Rb2CaSe2O8 in R-3m, biaxial ε∥ = -2.25%, (0001) plane by PBEsol → atomic volume 15 A^3/atom
MgTiN2 in I-42d by PBEsol → atomic volume 12 A^3/atom
2H-strontium nickelate, pressurized to 3 GPa by HSE06 → atomic volume 12 A^3/atom
CH5NO2 in Pc, pressurized to 4 GPa by r2SCAN+D3(BJ) → atomic volume 7 A^3/atom